Simulation summary

| Crystal | Space group | Method | Remark | Result |
|---|---|---|---|---|
| Bi2RuO7 | No. 2 | r2SCAN+rVV10 | - | largest site-resolved magnetic moment 0.63 Bohr magnetons; μ_0M_s 0.00 T; energy by which FM order is favored over the best competing order -85 meV per magnetic atom |
| HfNbNi2 | No. 160 | DFT (r2SCAN) | the magnetic order is undecided | largest site-resolved magnetic moment 0.06 Bohr magnetons; μ_0M_s 0.01 T; absolute spin polarisation at the Fermi level 5 %; energy by which FM order is favored over the best competing order 0.0 meV per magnetic atom |
| Mn2O(PO4) | No. 15 | r2SCAN+U | - | largest site-resolved magnetic moment 4.17 Bohr magnetons; μ_0M_s 0.00 T; energy by which FM order is favored over the best competing order -20 meV per magnetic atom |
| Bi2FeTe5 | No. 10 | r2SCAN+rVV10 | - | largest site-resolved magnetic moment 3.02 Bohr magnetons; μ_0M_s 0.00 T; absolute spin polarisation at the Fermi level 25 %; energy by which FM order is favored over the best competing order -62 meV per magnetic atom |